First-principles data

orthorhombic ordered Rb0.75Na0.25Pb in Cmcm, #63 was studied in r²SCAN+rVV10, where its density equals 5.70 g cm⁻³, its energy above the convex hull of competing phases equals -9 meV/atom and its cohesive energy (E_coh) equals 2.34 eV per atom.